Calculations on TaMnNi₆ in P4/mmm, #123 with HSE06 (remark: doubtful: it includes the strain energy of another functional's geometry) yield a ΔEf of -0.2 eV atom⁻¹.
Calculations on Ag₂InBr₅ in Cmcm, #63 with SevenNet-0 (machine-learned potential) (remark: doubtful: it relaxed to a cell whose proportions differ from the given one's by over 8%) yield an atomic volume of 35 Å3/atom.
Calculations on BaZrTi₂O₇ in C2, #5 with r2SCAN yield a calculated band gap of 4.2 eV.
With r²SCAN+rVV10, we obtain for Co₃AgAl₄ in P3m1, #156 (on the lattice of Co3CuAl4) a D(E) averaged from about 0.2 eV below to about 0.2 eV above EF of 0.459 states/eV per atom, a near-EF spin polarization of -35.23 %, a Hill shear modulus of 59.20 GPa, a Hill Young's modulus EH of 158.8 GPa, a stiffness matrix element C11 of 256.0 GPa and a stiffness matrix element C12 of 153.1 GPa.